DFT results

Formula  System  Functional  Remark  Result
bare Ru(0001)  reaction Ru(EtCp)2 → C14H17Ru* + H* (by C-H scission; Ru(EtCp)2 = bis(ethylcyclopentadienyl)ruthenium) at a full inhibitor layer of octylphosphonic acid (bound by OctPO3H2 → PC8H18O3* + ½ H2; 5.7 per nm²), less one molecule per cell,, 1.57 nm² cell  rev-vdW-DF2//r2SCAN+rVV10  not checked against measurements; from a constrained structure, not a true saddle; the reference layer relaxed to a lower form  TS energy relative to separated reactants 3.32 eV; E_TS − E_IS, with the adsorbed state as initial state (IS) 3.93 eV; inhibitor-induced shift in transition-state energy (inhibited minus uninhibited surface, each at its best site) 5.16 eV
amorphous SiO2 with 4.1 OH/nm²  reaction O-H* + HfCl4 → O-HfCl3* + HCl at a full inhibitor layer of (tert-butyl)(dimethylamino)dimethylsilane (bound by SiMe2(tBu)(NMe2) + H* → SiC6H15* + C2H7N; 2.1 per nm²), less one molecule per cell,, A = 1.45 nm², P = 10 Pa  transition-state theory on rev-vdW-DF2//r2SCAN+rVV10  not checked against measurements; one patch of a glass that a learned potential made; the slab has a lower form; with estimated vibrations  log10 of the net turnover frequency in s⁻¹ at 150 °C, neglecting competing reactions 3.1; log10 of the net turnover frequency in s⁻¹ at 250 °C, neglecting competing reactions 2.3; log10 of the net turnover frequency in s⁻¹ at 350 °C, neglecting competing reactions 1.8
amorphous HfO2 with 6.7 OH per nm²  reaction O-H* + HfCp(OMe)3 → O-Hf(C5H5)(OMe)2* + MeOH (HfCp(OMe)3 = (cyclopentadienyl)trimethoxohafnium) at a full inhibitor layer of (dimethylamino)trimethylsilane (bound by SiMe3(NMe2) + H* → SiC3H9* + C2H7N; 2.5 per nm²), 1.19 nm² cell, gas at 10 Pa  transition-state theory on rev-vdW-DF2//r2SCAN+rVV10  not checked against measurements; one patch of a glass that a learned potential made; with estimated vibrations  Arrhenius E_a of the reaction from the adsorbed state at 250 °C 1.19 eV; log k (base 10, k in s⁻¹) for the surface reaction from the adsorbed state at 250 °C -4.2; log10 of the backward rate constant (s⁻¹) at 250 °C 11.7; log10 γ (γ = reaction probability per collision) at 250 °C -16.6
pristine (100) surface of TiN  reaction [C8H17O3P]H* + MoCl5 → [C8H17O3P]MoCl4* + HCl at a full inhibitor layer of octylphosphonic acid (bound by OctPO3H2 → PC8H18O3* + ½ H2; 5.0 per nm²), A = 1.78 nm², P = 10 Pa  transition-state theory on rev-vdW-DF2//r2SCAN+rVV10  not checked against measurements; a higher saddle may lie on the way; with estimated vibrations  log10 of the backward rate constant (s⁻¹) at 400 °C 2.6; log10 γ (γ = reaction probability per collision) at 400 °C -13.9